{"formula": "FeSb4 (iron antimonide)", "sg": "C2221", "case": "neutral interstitial N atom (N_i), 30-atom host supercell, Fe-rich regime", "xc": "MACE-MPA-0 (machine-learned potential)", "E_f [eV]": 2.0}
{"formula": "YMnCo₄", "sg": "#216", "case": "neutral Mn on the Y site, relative to the pure elements, supercell of 24 atoms", "xc": "HSE06", "remark": "doubtful: it includes the strain energy of another functional's geometry", "E_f [eV]": -0.3}
{"formula": "intermetallic Mg3La3PdAu2", "sg": "P31m", "case": "neutral vacant Au site (Va_Au), 54 atoms per supercell, pure elements as reference", "xc": "PET-OMat-S (machine-learned potential)", "E_f [eV]": 2.2}
{"formula": "intermetallic Y6In5Ga", "sg": "C2/m", "case": "neutral vacant Y site (Va_Y) (next to 2 Ga, 6 In and 6 Y), 36 atoms per supercell, pure elements as reference", "xc": "PBEsol", "E_f [eV]": 1.7}